DFT results

amorphous SiO2 with 4.1 OH per nm², benzoic acid adsorbed, 1.45 nm² cell by transition-state theory on r²SCAN+rVV10 (remark: not checked against measurements; one patch of a glass that a learned potential made; the slab has a lower form) -> Arrhenius activation energy Ea,des for desorption of the intact molecule, T = 250 °C 1.36 eV, log10 of the prefactor of molecular desorption in s⁻¹ at 250 °C 19.2, common logarithm of k_des in s⁻¹ for the molecularly adsorbed species leaving intact at 150 °C 3.1, common logarithm of k_des in s⁻¹ for the molecularly adsorbed species leaving intact at 250 °C 6.2, common logarithm of k_des in s⁻¹ for the molecularly adsorbed species leaving intact at 350 °C 8.2, common logarithm of k_des in s⁻¹ for the molecularly adsorbed species leaving intact at 450 °C 9.7
amorphous Al2O3 surface bearing 7.2 OH groups per nm², MoF6 adsorbed on a full inhibitor layer of (dimethylamino)trimethylsilane (bound by SiMe3(NMe2) + H* → SiC3H9* + C2H7N; 2.7 per nm²), 1.11 nm² cell by transition-state theory on HSE06-D3(BJ)//r²SCAN+rVV10 (remark: not checked against measurements; one patch of a glass that a learned potential made; the slab has a lower form; with estimated vibrations) -> Arrhenius activation energy Ea,des for desorption of the intact molecule, T = 400 °C 0.36 eV, common logarithm of k_des in s⁻¹ for the molecularly adsorbed species leaving intact at 250 °C 11.8, common logarithm of k_des in s⁻¹ for the molecularly adsorbed species leaving intact at 400 °C 12.6, common logarithm of k_des in s⁻¹ for the molecularly adsorbed species leaving intact at 550 °C 13.1
bare W(110), HfCl4 adsorbed on a full inhibitor layer of trichloro(propyl)silane (bound by Si(nPr)Cl3 → SiC3H7* + 3 Cl*; 1.3 per nm²), 1.48 nm² cell by transition-state theory on rev-vdW-DF2//r²SCAN+rVV10 (remark: not checked against measurements; with estimated vibrations) -> Arrhenius activation energy Ea,des for desorption of the intact molecule, T = 250 °C 0.80 eV, common logarithm of k_des in s⁻¹ for the molecularly adsorbed species leaving intact at 150 °C 8.8, common logarithm of k_des in s⁻¹ for the molecularly adsorbed species leaving intact at 250 °C 10.6, common logarithm of k_des in s⁻¹ for the molecularly adsorbed species leaving intact at 350 °C 11.9
amorphous Si3N4 with 4.3×10¹⁴ cm⁻² NH2 and 4.3×10¹⁴ cm⁻² NH, (cyclopentadienyl)trimethoxohafnium adsorbed on a full inhibitor layer of acetylacetone (enol) (bound by Hacac + NH2* → C5H7O2* + NH3; 3.4 per nm²), 1.16 nm² cell by transition-state theory on r²SCAN+rVV10 (remark: not checked against measurements; one patch of a glass that a learned potential made; the slab has a lower form; with estimated vibrations) -> Arrhenius activation energy Ea,des for desorption of the intact molecule, T = 250 °C 0.76 eV, log10 of the prefactor of molecular desorption in s⁻¹ at 250 °C 18.3, common logarithm of k_des in s⁻¹ for the molecularly adsorbed species leaving intact at 150 °C 9.3, common logarithm of k_des in s⁻¹ for the molecularly adsorbed species leaving intact at 250 °C 11.0, common logarithm of k_des in s⁻¹ for the molecularly adsorbed species leaving intact at 350 °C 12.2
bare Ru(0001), RuO4 adsorbed on a full inhibitor layer of butylphosphonic acid (bound by BuPO3H2 → PC4H10O3* + ½ H2; 5.7 per nm²), 1.57 nm² cell by transition-state theory on optB88-vdW//r²SCAN+rVV10 (remark: not checked against measurements; each molecule is taken to wait as the bound ion; the adsorbed precursor is ionized, so this holds only at about one per cell; the reference layer relaxed to a lower form; with estimated vibrations) -> Arrhenius activation energy Ea,des for desorption of the intact molecule, T = 250 °C 1.06 eV, common logarithm of k_des in s⁻¹ for the molecularly adsorbed species leaving intact at 150 °C 2.7, common logarithm of k_des in s⁻¹ for the molecularly adsorbed species leaving intact at 250 °C 5.2, common logarithm of k_des in s⁻¹ for the molecularly adsorbed species leaving intact at 350 °C 6.8